Computed values

ruthenium phosphide Ru3P2 (P-3m1, No. 164) / MS-PBEl / calculated band-gap energy: 0.00 eV
LiBaCaCuO4 (Pmmm), 1 + 1 superlattice / r²SCAN (remark: doubtful) / CBM effective mass: 1.58 m_e
TiNbIr2SiGe (P-6m2, No. 187), superlattice, 2/2 stacking / LDA (remark: doubtful: the cell's symmetry or starting geometry may have kept it from a lower structure) / density of states within about 0.4 eV of the Fermi energy: 0.522 states/eV per atom
Co-Cu-Au-Ni compound CoCuAuNi2 (Pmn2_1, No. 31), superlattice, 2/2 stacking / PBEsol / density of states within about 0.4 eV of the Fermi energy: 1.149 states/eV per atom / spin polarization near E_F: -46.21 % / maximum local spin moment: 1.754 μB
Hf2Zr2CN2 (P2), 2 + 2 superlattice / rev-vdW-DF2 / density of states within about 0.4 eV of the Fermi energy: 0.494 states/eV per atom
IrAl2 (Fm-3m) / r²SCAN / a: 5.851 Å / volumetric mass density: 8.165 g cm⁻³ / average nearest-neighbor distance ⟨d_NN⟩: 2.533 Å / mean Ir–neighbor distance (8 nearest neighbors): 2.533 Å
U-Co-Pt-Sn compound UCo2Pt2Sn (P-4m2, No. 115), superlattice, 2/2 stacking / PBEsol (remark: doubtful) / volume per atom: 15.9 Å³ per atom
TiS (titanium monosulfide) (P-6m2, No. 187) / PBEsol+DMFT / long-time d-shell moment in the paramagnet (maximum over sites): 0.057 μB / max. instantaneous d moment: 1.580 μB / quasiparticle mass enhancement: 1.192
La-Ag-Au-In compound La2AgAuIn6 (P4mm, No. 99), superlattice, 1/1 stacking / PET-OMAD-S (machine-learned potential) / formation enthalpy: -0.43 eV per atom
Ca2ZrSiO6 (P4/mmm, No. 123), superlattice, 1/1 stacking / vdW-DF3-opt1 / Hill shear modulus: 104.6 GPa / Hill Young's modulus E_H: 262.9 GPa / Voigt-Reuss-Hill Poisson ratio ν_VRH: 0.256 / longitudinal sound velocity v_l (polycrystalline): 8.723 km s⁻¹ / isotropic aggregate V_S: 4.995 km s⁻¹ / elastic Debye temperature θ_D: 727.8 K
ThSi2-type uranium disilicide / mTASK / density of states within about 0.4 eV of the Fermi energy: 1.562 states/eV per atom
CoSe, sheet, two layers, parallel, Se over Se / EV93 / WF: 3.94 eV
L12 VIr3 / RPA@r2SCAN / formation enthalpy: -0.53 eV per atom
CsCN (cesium cyanide) (R3m, No. 160) / PBEsol / volume per atom: 24.3 Å³ per atom
lutetium indium lead carbide Lu6InPbC2 (P4/mmm, No. 123), superlattice, 1/1 stacking / mBEEF / density of states within about 0.4 eV of the Fermi energy: 0.281 states/eV per atom
MgZnC (R-3m), 2 + 2 superlattice / evGW0@PBEsol / calculated band-gap energy: 0.80 eV
Ag-Pt-Au compound Ag4PtAu (P-3m1, No. 164), superlattice, 1/1 stacking / SCAN+rVV10 (remark: doubtful: it includes the strain energy of another functional's geometry) / formation enthalpy: -0.03 eV per atom
Te2As2S, sheet, two layers, parallel, Te over S / HSE06+D3 / calculated minimum direct band gap: 1.308 eV / interlayer binding energy E_b of the two sheets: 0.252 J m⁻²
Ca-Pd-Ir-In compound Ca2PdIrIn (Pmmm, No. 47), superlattice, 1/1 stacking / PBEsol / formation enthalpy: -0.57 eV per atom
Sr2Zn2In4SnPb (P4mm, No. 99), superlattice, 1/1 stacking / HSE06 / calculated band-gap energy: 0.00 eV
SbGaSe2Te (R3m, No. 160) / rev-vdW-DF2 / formation enthalpy: -0.25 eV per atom
Ti-Cr compound Ti5Cr (P-62m, No. 189) / r²SCAN / volumetric mass density: 4.756 g cm⁻³ / average nearest-neighbor distance ⟨d_NN⟩: 2.852 Å / a: 5.034 Å / lattice constant c: 4.636 Å / mean Cr–neighbor distance (12 nearest neighbors): 2.874 Å
MnB2 (P6/mmm) / HSE06 (remark: not the ground state; doubtful: it includes the strain energy of another functional's geometry) / formation enthalpy: -0.01 eV per atom [experiment: formation enthalpy -94.14 kJ/mol (298 K)]
Mo-Rh-Co-Ni compound Mo4Rh2CoNi (Pmm2, No. 25), superlattice, 1/1 stacking / SevenNet-0 (machine-learned potential) / highest Γ-point phonon frequency of the simulation cell: 218.3 cm^-1
barium strontium cadmium antimonide BaSrCd2Sb4 (P4mm, No. 99), superlattice, 3/3 stacking / PBEsol / formation enthalpy: -0.60 eV per atom
aluminum indium boride AlInB4 (Pmmm, No. 47), superlattice, 1/1 stacking / HSE06 / formation enthalpy: 0.36 eV per atom
Co2ZrGe2 (I4/mmm) / PBEsol / formation enthalpy: -0.56 eV per atom
Hf2Ga (I4/mcm) / rMS-RPBEl (remark: doubtful: it includes the strain energy of another functional's geometry) / formation enthalpy: -0.44 eV per atom
gold manganese rhodium sulfide Au2MnRhS4 (P2, No. 3), superlattice, 1/1 stacking / MACE-MPA-0 (machine-learned potential) / bulk modulus B_0: 63 GPa
InGa3PNAs2 (Pmm2), 1 + 1 superlattice / HSE06 / calculated band-gap energy: 0.54 eV
Mg2Pt2AlGa (P-6m2), 1 + 1 superlattice / PET-OMat-S (machine-learned potential) / elastic Debye temperature θ_D: 285.6 K
La2CoPdGe4Si2 (P4mm, No. 99), superlattice, 1/1 stacking / PET-OMat-S (machine-learned potential) / formation enthalpy: -0.65 eV per atom